First-principles data

At the HISS level, a near-interface O vacancy with 2 Al replacing 2 adjacent Hf, for monoclinic HfO2(001) on amorphous SiO2 (0.2 Å into the monoclinic HfO2 from interface 1) (remark: one site in one model; the defect moves or rebonds away from this site; a nearby site is lower; a lower state of another sort isn't counted; a hybrid's energy for a metal is a doubtful reference; not checked against measurements) shows a passivation reaction energy (negative if exothermic) exchanging atoms with fcc Al and hcp Hf (Fermi level at mid-gap of monoclinic HfO2) of 6.71 eV.